Calculated properties

Q: What does HSE06 on r2SCAN geometries give for an O atom (neighbours Ga at 1.90 Å (which has 3 O), Zn at 1.95 Å (4 O), Zn at 2.00 Å (4 O), Zn at 2.05 Å (4 O); 2.84 Å from the defect) at an O vacancy (charge +1; the missing O was bonded to 1 Ga and 3 Zn; nearest metals Ga at 1.9 Å, Zn at 2.1 Å, Zn at 2.8 Å, Zn at 3.1 Å and Ga at 3.3 Å) in a-InGaZnO4 obtained at a quenching rate of 3 K ps⁻¹ (remark: a learned potential made the glass; it may ionize in a larger cell; this form is never the stable one in HSE06)?
A: The s-projected atomic spin population (PAW sphere) is 0.008 electrons and the p-electron spin moment of the atom within its PAW sphere is 0.057 electrons.